Computed values

Task: estimate the DFT-PBEsol result for MgSc2V2Cd in Cmmm, no. 65 (+0.8% (001) biaxial strain).
Answer: cell volume per atom 18.7 Å³ per atom

Task: estimate the DFT-PBEsol result for RhCuAl2 in P4/mmm, no. 123.
Answer: mean density of states in a window of roughly ±0.2 eV centred on EF 0.290 states/eV per atom and mean magnitude of the group velocity on the Fermi surface 7.405 10⁵ m/s

Task: estimate the HSE06@PBE result for a 2D form of HfZrO3Te (ε = +2% along the shortest lattice translation, zero transverse strain) (remark: doubtful).
Answer: valence band maximum below the vacuum level 5.03 eV

Q: What does MACE-MPA-0 (machine-learned potential) give for Zr3MoN2 in Imm2, no. 44?
A: The cell volume per atom is 15.3 Å³ per atom.

Q: What does DFT (r2SCAN) give for KNaO in F-43m (at 20 GPa)?
A: The theoretical electronic band gap is 3.25 eV.

Task: estimate the r2SCAN+D3(BJ) result for Al2PAs in P3m1, no. 156 (+1.2% (0001) biaxial strain).
Answer: total energy per atom referenced to zero strain 3.678 meV/atom and average in-plane stress (σxx + σyy)/2 (tensile > 0) 2.247 GPa

Task: estimate the DFT-PBE result for TaO2 in Pbca, no. 61.
Answer: mean density of states in a window of roughly ±0.4 eV centred on EF 0.483 states/eV per atom and structural energy difference relative to the I41/a form 101.8 meV/atom

Q: What does DFT (LDA) give for Hf3ZrO8 in P-4m2, no. 115 (remark: doubtful)?
A: The harmonic average of the effective mass of holes over crystal directions is 1.148 m₀.